Calculated properties

RPBE gives Ni-site Ru in the Σ5 (310)/[001] symmetric tilt GB of NiAl with the CsCl structure (1.29 solute atoms per nm²) (remark: not checked against measurements) an E_seg at the most stable site vs. the same site type in bulk NiAl (negative if bound) of -0.30 eV.